Simulation summary

Task: estimate the r2SCAN ΔSCF on r2SCAN+rVV10 geometries result for a W atom (in F3W; bonded to 3 F, and to 3 N of the surface) of the adsorbed product of the step WF5* → WF4* + F* (earlier: WF6 dissociates at its bond to F) on bare (0001)-oriented β-Si3N4 surface (coverage = 0.67/nm2) (remark: not checked against measurements; the surface is metastable, as it has a lower form; the product may have lower forms; less sure, as electrons probably drifted into a level that the hole pulls down; less sure for a transition metal in a compound).
Answer: XPS chemical shift of W 4f7/2 vs. W bonded to 6 F in WF6(g) -5.02 eV and screening contribution to the W 4f7/2 binding energy shift with respect to W bound to 6 F atoms in gaseous WF6 -2.96 eV

Q: What does PBEsol ΔSCF on r2SCAN+rVV10 geometries give for a W atom (bonded to 4 N, and to Ni of the surface) of intact adsorbed W(NtBu)2(NMe2)2 on clean NiSi(010) (Pnma setting, b the shortest axis) (coverage = 0.44/nm2) (remark: not checked against measurements; the thin slab distorts; the surface is metastable, as it has a lower form; partly dissociated, with a bond stretched by over 18%; less sure for a transition metal in a compound)?
A: The core-level W 4f7/2 binding-energy shift (relative to W bonded to 4 N in gaseous W(NtBu)2(NMe2)2, after adding the adsorbate-free surface's work function) is -0.74 eV.

Task: estimate the r2SCAN ΔSCF on r2SCAN+rVV10 geometries result for a W atom (bonded to 6 F, and to O of the surface) of intact adsorbed WF6 on OH/H-terminated AlN(10-10) (one OH on each top-layer Al, one H on each top-layer N) (coverage = 1.08/nm2) (remark: not checked against measurements; the surface is metastable, as it has a lower form; partly dissociated, with a bond stretched by over 18%; at best metastable, as a reacted form is lower; a bond of the surface opens; less sure, as electrons probably drifted into a level that the hole pulls down; less sure for a transition metal in a compound).
Answer: XPS chemical shift of W 4f7/2 vs. W bonded to 6 F in WF6(g) -3.55 eV and screening contribution to the W 4f7/2 binding energy shift with respect to W bound to 6 F atoms in gaseous WF6 -1.86 eV

Task: estimate the r2SCAN ΔSCF on r2SCAN+rVV10 geometries result for a W atom (in F5W; bonded to 5 F, and to O of the surface) of the adsorbed product of the step O-H* + WF6 → O-WF5* + HF on hydroxylated wurtzite ZnO(10-10) (OH_t 3.0 nm⁻², OH_br 3.0 nm⁻², H2O 3.0 nm⁻²) (coverage = 0.75/nm2) (remark: not checked against measurements; the product may have lower forms; less sure, as electrons probably drifted into a level that the hole pulls down; less sure for a transition metal in a compound).
Answer: XPS chemical shift of W 4f7/2 vs. W bonded to 6 F in WF6(g) -3.73 eV and screening contribution to the W 4f7/2 binding energy shift with respect to W bound to 6 F atoms in gaseous WF6 -1.64 eV